| crystal | space group | case | method | remark | highest-frequency Γ mode without LO–TO splitting [cm^-1] |
|---|---|---|---|---|---|
| Ga4Sc3HfSb4 | I4mm | - | DFT-PBEsol | without LO-TO splitting | 261 |
| Al4N2PAs | P3m1 | on the lattice of Ga4N2PAs | DFT (r2SCAN) | without LO-TO splitting | 705 |
| CuMoTi2 | P4/mmm | - | hybrid DFT (HSE06) | without LO-TO splitting | 303 |
| RbCsO | F-43m | - | DFT-PBEsol | without LO-TO splitting | 155 |
| Ba2H2O2ClBr | P3m1 | on the lattice of Sr2H2O2ClBr | DFT-PBEsol | without LO-TO splitting | 3650 |
| RuB2 | Pmmn | +1% biaxial strain in the (100) plane | MACE-MPA-0 (machine-learned potential) | without LO-TO splitting | 666 |
| CdAsS2Br | C2/m | - | PET-OMat-S+D3(BJ) (machine-learned potential) | without LO-TO splitting | 348 |
| MgCa2BaSi2O8 | P-3 | - | DFT (r2SCAN) | without LO-TO splitting | 1006 |
| Zn2HgCdMg2Te6 | P2 | - | PET-OMat-S (machine-learned potential) | without LO-TO splitting | 254 |
| ZnCuPtSc | F-43m | - | MACE-MPA-0 (machine-learned potential) | without LO-TO splitting | 220 |
| VCdAg2Te4 | I-42m | - | PET-OMat-S (machine-learned potential) | without LO-TO splitting | 267 |
| Heusler Co2MnSb | Fm-3m | - | DFT-PBEsol | without LO-TO splitting | 240 |